[transition-state theory on RPBE with r²SCAN+rVV10's prefactor] isolated Mo adatom on Al(111) whose top layer contains Mg at a fraction of 1/4 (remark: not checked against measurements; the adatom is metastable, as it's lower once it enters or rearranges the surface; functionals disagree on its spin; the added element's arrangement is assumed; the prefactor is assumed, and may be tenfold off): exchange rate per path with a surface atom at 25 °C = 2e+06 s⁻¹, exchange rate per path with a surface atom at 100 °C = 3.5e+07 s⁻¹, exchange rate per path with a surface atom at 250 °C = 9.1e+08 s⁻¹, exchange rate per path with a surface atom at 400 °C = 5.5e+09 s⁻¹
[transition-state theory on RPBE with r²SCAN+rVV10's prefactor] isolated Ir(ads) on biaxially strained Cu(110) (ε = −3%, compressive) (remark: not checked against measurements; the adatom is metastable, as it's lower once it enters or rearranges the surface; the adatom is partly embedded, or the surface buckles under it; the prefactor is assumed, and may be tenfold off; only a scale, as the barrier is under 3 kT): exchange rate per path with a surface atom at 100 °C = 3.8e+11 s⁻¹, exchange rate per path with a surface atom at 250 °C = 8e+11 s⁻¹, exchange rate per path with a surface atom at 400 °C = 1.2e+12 s⁻¹